At the HSE03 level, hafnium aluminum silicide (Hf2AlSi2) [Immm, orthorhombic] shows a lowest zone-center optical phonon frequency (negative if imaginary) of 95.33 cm⁻¹.
According to N12, WC-type MoN [P-6m2] (remark: without LO-TO splitting) has a highest optical phonon frequency at Γ of 509 cm⁻¹.
At the SCAN0 level, sodium sulfhydrate [I4/m, tetragonal] shows a calculated band gap E_g of 5.0 eV.
According to PET-MAD-S 1.6 (machine-learned potential), ruthenium palladium silicide (Ru4PdSi5) [P4/mmm, tetragonal] (remark: without LO-TO splitting) has a highest optical phonon frequency at Γ of 439 cm⁻¹.
According to DFT-HSE06, Sr2IrCoSi2 [P-4m2] has a calculated band gap E_g of 0.0 eV.
According to TPSSh, sodium lithium silver iodide (NaLi2AgI4) [I-42m, tetragonal] (-3% uniaxial strain along [110]) has a calculated lowest direct bandgap of 4.071 eV.
At the DFT-r2SCAN level, ordered La2Se1.5S1.5 [Pmc2_1, orthorhombic] shows an electron band mass of 0.48 m0.
At the DFT (LDA) level, zinc-blende magnesium telluride (remark: without LO-TO splitting) shows a highest optical phonon frequency at Γ of 245 cm⁻¹. Experimentally, MgTe (phase not stated) has a zone-centre TO phonon of 235 cm⁻¹ (300 K, Raman spectroscopy).